{"formula": "β-Si₃N₄ (0001) slab, Si-H coverage 6.0 nm⁻² and NH coverage 6.0 nm⁻²", "case": "etch step (*N)2(*NH)SiH + HF(g) → (*N)(*NH)SiHF + *NH (HF breaking the Si-N back bond (to *N)), 1.50 nm² surface cell", "xc": "RPBE//r2SCAN+rVV10", "remark": "r2SCAN+rVV10 missed its lab check on barriers", "activation energy from the adsorbed state [eV]": 0.91, "ETS (relative to separated reactants) [eV]": 0.78, "reverse barrier [eV]": 0.20}
{"formula": "clean GaN (101̄0) facet", "case": "reaction Al(CH3)3(g) → Al(CH3)2* + CH3* (dissociative adsorption; Al(CH3)2 goes to the N atom and CH3 to the Ga atom) at two top atoms that face each other across a trough (bare Ga and bare N), 1.32 nm² surface cell", "xc": "r2SCAN+rVV10", "remark": "this method missed its lab check on barriers", "activation energy from the adsorbed state [eV]": 0.08, "TS energy vs. separated reactants [eV]": -2.05, "reverse barrier [eV]": 0.40}